DFT results

Compound, Space group, Theory, Remark, Result
Ta2Te2Se, C2/m, HSE06, -, calculated energy gap including spin-orbit interaction 0.00 eV
NiV2S6, C2/m, r2SCAN+rVV10, -, G 27.5 GPa; E-modulus 69.2 GPa; transverse contraction ratio 0.26; ρ_calc 3.81 g/cm³; K 36.8 GPa; elastic anisotropy (universal index) 3.8
Ca8Pt2Sn, C2/m, r2SCAN, -, Ca-3d N(E_F) per eV per Ca atom 0.37; Pt-5d N(E_F) per eV per Pt atom 0.065; Sn-5s N(E_F) per eV per Sn atom 0.018; Sn-5p N(E_F) per eV per Sn atom 0.35
La6Sb3Se2S, C2/m, r2SCAN+rVV10, -, electric field gradient V_zz at Se -2.44 ×10²¹ V/m²; Se quadrupolar asymmetry parameter η_Q 0.16; electric field gradient V_zz at S -1.04 ×10²¹ V/m²; S quadrupolar asymmetry parameter η_Q 0.44; modulus of the sulfur nuclear quadrupole coupling e²Qq/h 1.74 MHz; S NQR frequency ν_NQR (highest line) 0.898 MHz
Ta2Pd9Al, P4/mmm, r2SCAN, -, unscreened plasma frequency 2.58 eV; r.m.s. Fermi speed 2.49 ×10⁵ m/s; λ × ρ_0 21.7 ×10⁻¹⁶ Ω m²; lowest plasma frequency ω_p 1.99 eV; maximum plasma energy ħω_p 2.82 eV; best-axis ρλ 17.6 ×10⁻¹⁶ Ω m²
PrUO4, R-3m, r2SCAN+U, -, atomic volume 13.8 Å^3/atom
Rh2In3, Immm, r2SCAN, -, avg. Bader charge (Rh) -0.81 e; avg. Bader charge (In) 0.54 e
Ba17Sr12, R3m, r2SCAN, -, saturation magnetisation μ_0M_s 0.012 T; spin polarization at the Fermi level 6 %
ordered AgI0.8Cl0.2, R3m, r2SCAN+rVV10, -, shortest Ag–Cl distance 2.58 Å; shortest Ag–I distance 2.80 Å
Ba3Al2As4, C2/c, r2SCAN+rVV10, -, elastic stiffness C46 -1.6 GPa
KNaS2O7, P-1, r2SCAN, -, energy offset between the first and second valence bands 0.00 eV
Ag7Ga, Fm-3m, r2SCAN, -, G 29.2 GPa; E-modulus 80.2 GPa; transverse contraction ratio 0.37; ρ_calc 10 g/cm³; K 103 GPa; elastic anisotropy (universal index) 1.5
KAgNi2F6, P4/mmm, HSE06, -, calculated bandgap energy 4.77 eV
Mo6Fe3PtN2, P2_1, r2SCAN, -, bulk resistivity times mean free path along the axis where the product is largest 42.2 ×10⁻¹⁶ Ω m²; transport spin polarization 20 %
Rb2AgBr3, Pnma, r2SCAN, -, r2SCAN band gap without spin-orbit coupling 3.25 eV
WNi2Rh6, C2/m, r2SCAN, -, atomic volume 13.3 Å^3/atom
TiV2Ni, P4mm, r2SCAN, -, "ε″ (interband, 3 eV) 20; ε″ (interband, 5 eV) 11"
TlMnSn2Cl8, P-1, r2SCAN+U+rVV10, -, electric field gradient V_zz at Tl 8.19 ×10²¹ V/m²; Tl quadrupolar asymmetry parameter η_Q 0.09; electric field gradient V_zz at Mn -0.77 ×10²¹ V/m²; Mn quadrupolar asymmetry parameter η_Q 0.90; modulus of the manganese nuclear quadrupole coupling e²Qq/h 6.18 MHz; Mn NQR frequency ν_NQR (highest line) 1.66 MHz
Ba4Pd3Ge, Pmm2, r2SCAN, "metallic, and in good metals electrons carry most of the heat", "B/G ratio 3.02; longitudinal wave speed c_L 2.63 km/s; shear wave velocity 1.26 km/s; Debye sound velocity v_D 1.42 km/s; θ_Debye 133 K; κ_L,min 0.29 W m-1 K-1"
LiSr2AlSi2, Ibam, r2SCAN, -, electric field gradient V_zz at Si -1.68 ×10²¹ V/m²; Si quadrupolar asymmetry parameter η_Q 0.77
Ca2InF7, P2_1/c, r2SCAN, -, shortest In–F distance 2.07 Å; shortest Ca–F distance 2.35 Å
MgPt2Al, Fm-3m, r2SCAN, -, atomic volume 14.8 Å^3/atom
V2Te3, C2/m, r2SCAN+rVV10 shifted to the HSE06 gap, -, "refractive index n (λ → ∞) 4.05; high-frequency dielectric constant ε_∞ 16.4; real refractive index (589 nm) 3.70; long-wavelength refractive-index anisotropy 1.071; birefringence at 589 nm 0.253; E_onset (direct absorption, α = 1/μm) 0.94 eV"
Mg6Ir5Zn, Cmmm, r2SCAN, -, "ε″ (interband, 0.5 eV) 76; ε″ (interband, 0.75 eV) 56; ε″ (interband, 1 eV) 38; ε″ (interband, 1.25 eV) 30; ε″ (interband, 1.5 eV) 23; ε″ (interband, 2 eV) 17"
C10H21ClN2O, P21, HSE06, -, calculated bandgap energy 4.03 eV
Ti2TaRu, P4/mmm, r2SCAN, -, atomic volume 15.9 Å^3/atom
Nd4Si3S12, R3c, HSE06, 4f levels left out, calculated direct band gap 3.00 eV
Ba8Bi5F, I-4, r2SCAN+rVV10, -, hull distance 99 meV per atom; E_coh 3.67 eV atom⁻¹; ρ_calc 6.24 g/cm³; spin-orbit-corrected formation energy per atom -1.412 eV atom⁻¹
Sr6Fe(CN2)2N3, P2_12_12, HSE06, -, calculated direct band gap 1.68 eV
Ca3CoN3, P6_3/m, r2SCAN, -, valence-band hole effective mass within the ab plane 8.9 m0; hole effective mass along the c axis 26 m0
YRuIrP2, I-4m2, r2SCAN, -, L* 75; a* 3; CIE b* 7; colour coordinate C* (CIELAB) 7
HoAs, Fm-3m, r2SCAN, -, "ε″ (interband, 0.5 eV) 1.7; ε″ (interband, 0.75 eV) 0.60; ε″ (interband, 1 eV) 6.5; ε″ (interband, 1.25 eV) 11; ε″ (interband, 1.5 eV) 13; ε″ (interband, 2 eV) 10"